compound, symmetry, system, method, result
Sr2InTaO6, C2/m, +3% biaxial strain in the (100) plane, GGA-PBE, first-shell Sr bond distance (max.) 2.675 Å; strain along the (100) plane normal -2.032 %
Sr2TiPbO6, Amm2, at 3 GPa, GGA-PBE, first-shell Sr bond distance (max.) 2.953 Å; ΔV/V -3.162 %